Computed values

Task: estimate the PET-MAD-S 1.6 (machine-learned potential) result for LaV₂Si₂C (P4/mmm, no. 123).
Answer: c44 96.79 GPa, ν_H 0.212, isotropic aggregate V_P 6.720 km s⁻¹, isotropic aggregate V_S 4.062 km s⁻¹ and θ_D from the mean sound velocity 537.9 K